MS0 gives a Zn-on-Al substitution (site 4 of 4) in ordered In$_{0.125}$Ga$_{0.375}$Al$_{0.5}$N [P3m1] (substituted fraction x = 1/12) (remark: doubtful) a net magnetic moment of the simulation cell (spin only) of 0.280 Bohr magnetons and a maximum local spin moment of 0.041 Bohr magnetons.
r2SCAN gives an In-on-Ni substitution in As2 Ba1 Ni2 O8 [R-3] (substituted fraction x = 1/8) a net magnetic moment of the simulation cell (spin only) of 13.07 Bohr magnetons and a maximum local spin moment of 1.675 Bohr magnetons.
WC predicts that a neutral N-site vacancy (next to 2 Al and 4 Sc) in ordered Sc$_{0.8}$Al$_{0.2}$N [I4/m] (30-atom host supercell) (remark: doubtful) has a net magnetic moment of the simulation cell (spin only) of 0.001 Bohr magnetons and a maximum local spin moment of 0.000 Bohr magnetons.
mBEEF gives a Mo-on-Nb substitution in Nb1 O4 Sc1 [Pnc2] (substituted fraction x = 1/4) a net magnetic moment of the simulation cell (spin only) of 1 Bohr magnetons and a maximum local spin moment of 0.828 Bohr magnetons.
HSE06 gives a neutral P-site vacancy (site 1 of 4) in ordered In$_{0.2}$Al$_{0.8}$P$_{0.8}$Sb$_{0.2}$ [R3m] (40-atom host supercell) (remark: doubtful) a net magnetic moment of the simulation cell (spin only) of 0.500 Bohr magnetons and a maximum local spin moment of 0.066 Bohr magnetons.
PBEsol gives a Eu-on-Ga substitution in rock-salt GaN [Fm-3m] (substituted fraction x = 1/27) a net magnetic moment of the simulation cell (spin only) of 6 Bohr magnetons and a maximum local spin moment of 6.044 Bohr magnetons.
r2SCAN gives neutral antisite U on the W sublattice in B4 U1 W1 [Cmmm] (24-atom host supercell) (remark: doubtful) a net magnetic moment of the simulation cell (spin only) of 6.17 Bohr magnetons.
HLE17 gives Pd substituting for Mg in MgAl2O4 [I41/amd] (1 in 4) a net magnetic moment of the simulation cell (spin only) of 1.998 Bohr magnetons and a maximum local spin moment of 1.231 Bohr magnetons.
r2SCAN+D4 predicts that a P-on-O substitution (1-fold site) in O3 Se1 Zn1 [Pnma] (4.17% P doping) has a net magnetic moment of the simulation cell (spin only) of 1 Bohr magnetons and a maximum local spin moment of 0.418 Bohr magnetons.
r2SCAN+D3(BJ)-ATM predicts that a Sr-on-Ru substitution in Al2 Ru1 [Fddd] (substituted fraction x = 1/8) (remark: doubtful) has a net magnetic moment of the simulation cell (spin only) of 0.150 Bohr magnetons and a maximum local spin moment of 0.015 Bohr magnetons.
LDA gives Cl substituting for F in TlMnAlF6 [P312] (1 in 18) a net magnetic moment of the simulation cell (spin only) of 15 Bohr magnetons and a maximum local spin moment of 4.862 Bohr magnetons.
PBEsol predicts that Fe substituting for Mn in MnCr2SnO6 [R3] (1 in 4) has a net magnetic moment of the simulation cell (spin only) of 4.999 Bohr magnetons and a maximum local spin moment of 4.058 Bohr magnetons.
Hartree-Fock gives Co1 Li17 O18 [R3m] (distant dopant pair) a net magnetic moment of the simulation cell (spin only) of 10 Bohr magnetons and a maximum local spin moment of 3.478 Bohr magnetons.
AM05 gives a P-on-O substitution (site 2 of 8) in ordered Hf$_{0.75}$Zr$_{0.25}$O$_2$ [Pm] (substituted fraction x = 1/16) a net magnetic moment of the simulation cell (spin only) of 0.999 Bohr magnetons and a maximum local spin moment of 0.255 Bohr magnetons.
AM05 predicts that a N-on-O substitution in I1 K2 La1 O6 [Fm-3m] (4.17% N doping) has a net magnetic moment of the simulation cell (spin only) of 1 Bohr magnetons and a maximum local spin moment of 0.482 Bohr magnetons.
r2SCAN gives a Mn-on-Si substitution in β-WSi$_2$ (substituted fraction x = 1/18) (remark: doubtful: the moment doesn't fit the electron count, so bands are partly filled on this k-mesh) a net magnetic moment of the simulation cell (spin only) of 3.622 Bohr magnetons and a maximum local spin moment of 3.515 Bohr magnetons.